Calculations on monoclinic FrTiPo2 [#15] with r²SCAN+rVV10 yield a hole effective mass along c of 3.2 m0.

With r²SCAN+rVV10, we obtain for monoclinic C14H8CuN4S2 [#15] a m* of holes at 9° from the normal to (100) of 6.6 m0, a hole eff. mass (b direction) of 22 m0 and a hole band mass in a direction inclined at 9° to [001] of 25 m0.

With r²SCAN+rVV10, we obtain for MgSn5Te6 [C2/m] a hole effective mass at 8 degrees from the direction perpendicular to the ab plane of 0.064 m0, a hole eff. mass (b direction) of 0.10 m0 and a hole effective mass at 8 degrees from the crystallographic a direction of 0.22 m0.

Calculations on trigonal Ta3TeI3Br4 [#156] with r²SCAN+rVV10 yield a basal-plane hole effective mass of 9.4 m0 and a hole effective mass along c of 5.8 m0.

Calculations on SrSnSe2 [Pmn21] with r²SCAN+rVV10 yield a hole effective mass along c of 0.14 m0, a hole effective mass along a of 0.20 m0 and a hole eff. mass (b direction) of 5.6 m0.

With r²SCAN+U, we obtain for monoclinic Mn2VO3(PO4) [#8] a hole effective mass at 14 degrees from the direction perpendicular to the ab plane of 1.6 m0, a hole eff. mass (b direction) of 2.3 m0 and a hole effective mass at 14 degrees from the crystallographic a direction of 4.5 m0.

Calculations on triclinic KCdCo2Cl8 [#2] with r²SCAN+U+rVV10 yield a hole effective mass at 5 degrees from the crystallographic a direction of 8.6 m0 and a hole mass along an axis tilted 18° from [1−1−1] of 20 m0.

With r²SCAN+U+rVV10, we obtain for FrNiCl3 [P63/mmc] a basal-plane hole effective mass of 5.0 m0 and a hole effective mass along c of 2.9 m0.

With r²SCAN+rVV10, we obtain for trigonal Pr2H2Br3Cl [#156] a basal-plane hole effective mass of 1.7 m0 and a hole effective mass along c of 1.8 m0.

With r²SCAN+rVV10, we obtain for trigonal La6MgGe2Se14 [#143] a basal-plane hole effective mass of 1.3 m0 and a hole effective mass along c of 0.30 m0.

With r²SCAN+U, we obtain for tetragonal copper ferrite (CuFe2O4) [#91] a basal-plane hole effective mass of 9.3 m0 and a hole effective mass along c of 7.5 m0.

Calculations on rhombohedral bismuth nickelate (BiNiO3) [#146] with r²SCAN+U yield a basal-plane hole effective mass of 3.7 m0 and a hole effective mass along c of 1.9 m0.

With r²SCAN+rVV10, we obtain for triclinic C13H10Br2FNO [#2] a hole band mass in a direction inclined at 10° to [001] of 10 m0 and a hole mass along an axis tilted 18° from [110] of 16 m0.

Calculations on BaSn2IF5 [Pmma] with DFT (r2SCAN) yield a hole effective mass along a of 0.55 m0 and a hole eff. mass (b direction) of 0.90 m0.

With r²SCAN+rVV10, we obtain for monoclinic Na2SrNpTe4 [#10] a hole band mass in a direction inclined at 3° to [001] of 0.39 m0, a hole eff. mass (b direction) of 3.1 m0 and a m* of holes at 3° from the normal to (100) of 8.5 m0.

Calculations on monoclinic Na2CaIrCl8 [#10] with r²SCAN+rVV10 yield a hole mass along an axis tilted 6° from [101] of 4.0 m0, a hole mass along an axis tilted 10° from [10−1] of 6.0 m0 and a hole eff. mass (b direction) of 6.4 m0.

Calculations on triclinic CsLiFe2Cl6 [#1] with r²SCAN+U+rVV10 yield a hole effective mass at 9 degrees from the crystallographic a direction of 5.9 m0 and a hole mass along an axis tilted 18° from [01−1] of 18 m0.

With DFT (r2SCAN), we obtain for rhombohedral Rb4TlLa3O8 [#166] a basal-plane hole effective mass of 2.2 m0 and a hole effective mass along c of 3.7 m0.

Calculations on monoclinic Na5SnAs3 [#14] with DFT (r2SCAN) yield a hole eff. mass (b direction) of 0.39 m0, a m* of holes at 13° from the normal to (100) of 1.9 m0 and a hole band mass in a direction inclined at 13° to [001] of 3.6 m0.

With DFT (r2SCAN), we obtain for monoclinic YBiO2Se [#11] a hole effective mass at 19 degrees from the direction perpendicular to the ab plane of 0.39 m0, a hole effective mass at 19 degrees from the crystallographic a direction of 1.4 m0 and a hole eff. mass (b direction) of 2.7 m0.

Calculations on C11H12Cl2N6O [P-1] with r²SCAN+rVV10 yield a hole mass along an axis tilted 11° from [1−10] of 6.2 m0, a hole effective mass at 11 degrees from the direction perpendicular to the ab plane of 23 m0 and a hole mass along an axis tilted 11° from [110] of 50 m0.

Calculations on Cs2KAs [P63/mmc] with r²SCAN+rVV10 yield a basal-plane hole effective mass of 2.2 m0 and a hole effective mass along c of 1.8 m0.

With r²SCAN+rVV10, we obtain for monoclinic Sc2Br3Cl [#12] a hole effective mass along a of 2.8 m0 and a hole eff. mass (b direction) of 2.9 m0.

Calculations on monoclinic BS2F3 [#15] with r²SCAN+rVV10 yield a hole effective mass along c of 0.49 m0, a hole eff. mass (b direction) of 14 m0 and an effective mass of holes normal to the (100) plane of 19 m0.

With DFT (r2SCAN), we obtain for monoclinic PZT 80/20 (Pb5Zr4TiO15) [#8] a hole effective mass at 9 degrees from the direction perpendicular to the ab plane of 0.64 m0, a hole effective mass at 9 degrees from the crystallographic a direction of 1.4 m0 and a hole eff. mass (b direction) of 1.5 m0.

Calculations on triclinic ZnGa2Te3S [#1] with r²SCAN+rVV10 yield a hole effective mass along [110] of 0.24 m0, a hole mass along an axis tilted 15° from [011] of 0.63 m0 and a hole mass along an axis tilted 21° from [1−10] of 3.2 m0.

With r²SCAN+U, we obtain for trigonal Ga4Cr2O9 [#165] a basal-plane hole effective mass of 4.6 m0 and a hole effective mass along c of 7.0 m0.

With DFT (r2SCAN), we obtain for monoclinic Ag2MgPdF6 [#12] a hole effective mass at 7 degrees from the crystallographic a direction of 3.0 m0, a hole effective mass at 7 degrees from the direction perpendicular to the ab plane of 9.5 m0 and a hole eff. mass (b direction) of 22 m0.

With r²SCAN+rVV10, we obtain for orthorhombic RbLuZnS3 [#63] a hole effective mass along a of 0.32 m0, a hole effective mass along c of 2.3 m0 and a hole eff. mass (b direction) of 4.9 m0.

With DFT (r2SCAN), we obtain for orthorhombic AuF4 [#43] a hole eff. mass (b direction) of 5.8 m0, a hole effective mass along a of 7.9 m0 and a hole effective mass along c of 9.7 m0.

With r²SCAN+rVV10, we obtain for trigonal KPdScCl6 [#149] a basal-plane hole effective mass of 9.9 m0.

With r²SCAN+U, we obtain for YCrO3 [R-3c] a basal-plane hole effective mass of 3.6 m0 and a hole effective mass along c of 3.5 m0.